First-principles data

| crystal | symmetry | system | theory | result |
|---|---|---|---|---|
| Ta₂CN(110) slab | #36 | 8.2 Å thick layer | HSE | density of electronic states g(E) within roughly 0.2 eV on either side of the Fermi level 0.193 states/eV per atom |
| Ca3IrSn3 | C2/m | (001) surface, 14.3 Å film | GGA-PBEsol | density of electronic states g(E) within roughly 0.2 eV on either side of the Fermi level 0.649 states/eV per atom |
| AuSn₃Sb(001) slab | #14 | 12.0 Å thick layer | GGA-PBEsol | density of electronic states g(E) within roughly 0.2 eV on either side of the Fermi level 0.448 states/eV per atom |
| BaSrZnAl | #160 | - | r²SCAN | density of electronic states g(E) within roughly 0.2 eV on either side of the Fermi level 1.032 states/eV per atom; mean Fermi speed 2.510 10⁵ m/s |